Simulation summary

When the Ge3SSeTe (11-20) surface [P3m1, no. 156] (5.9 Å film) is calculated with r2SCAN meta-GGA, the surface energy is 0.31 J/m2.

When the NbSiC2 (11-20) surface [P63mc, no. 186] (8.0 Å film) is calculated with r2SCAN meta-GGA (remark: doubtful: it includes the strain energy of another functional's geometry), the surface energy is 1.81 J/m2.

When the ordered Zr0.5Ti0.5Si (100) surface [Pmn21, no. 31] (3.7 Å film) is calculated with DFT-LDA (remark: doubtful: it includes the strain energy of another functional's geometry), the surface energy is 2.23 J/m2.

When the rocksalt InSe (110) surface (4.2 Å film) is calculated with PW91 (remark: doubtful: it includes the strain energy of another functional's geometry), the surface energy is 0.25 J/m2.

We ran MACE-MPA-0 (machine-learned potential) on the ordered Mg0.6Zn0.4O (010) surface [Immm, no. 71] (4.2 Å film) and found that its surface energy is 0.71 J/m2.

In experiments on ZrO2 (monoclinic, P21/c), the mean surface energy is 1.9 J/m² (surface enthalpy, derived from calorimetric data). We ran SevenNet-0 (machine-learned potential) on the cotunnite-type ZrO2 (001) surface [Pnma, no. 62] (12.9 Å film) and found that its surface energy is 0.86 J/m2.

We ran MEAM (force field) on the (10-10) surface of CoPd [R-3m] (5.3 Å film) and found that its surface energy is 2.00 J/m2.

We ran DFT (PBE) on the InCuO2 (11-20) surface [P3m1, no. 156] (3.5 Å film) and found that its surface energy is 0.42 J/m2.

We ran MACE-MPA-0 (machine-learned potential) on the Heusler AlMn2V (110) surface [Fm-3m, no. 225] (8.1 Å film) and found that its surface energy is 2.33 J/m2.

We ran WC on the (100) surface of BaSn [Cmcm] (10.7 Å film) (remark: doubtful: it includes the strain energy of another functional's geometry) and found that its surface energy is 0.74 J/m2.

When the CSi2 (110) surface [Imma, no. 74] (3.8 Å film) is calculated with non-SCC DFTB (tight binding), the surface energy is 0.98 J/m2.

We ran PET-MAD-S 1.6 (machine-learned potential) on the Heusler GaPd2Li (110) surface [Fm-3m, no. 225] (6.3 Å film) and found that its surface energy is 1.15 J/m2.

When the (100) surface of WMo [Cmmm] (4.7 Å film) is calculated with PET-MAD-S 1.6 (machine-learned potential), the surface energy is 3.99 J/m2.

When the IrLaSi3 (100) surface [I4mm, no. 107] (4.3 Å film) is calculated with DFT (PBE) (remark: doubtful: it includes the strain energy of another functional's geometry), the surface energy is 1.36 J/m2.

When the epsilon-CoSi (001) surface (8.8 Å film) is calculated with DFT (PBE) (remark: doubtful: it includes the strain energy of another functional's geometry), the surface energy is 1.89 J/m2.

When the hcp Ir (10-10) surface (14.3 Å film) is calculated with WC (remark: doubtful: it includes the strain energy of another functional's geometry), the surface energy is 2.64 J/m2.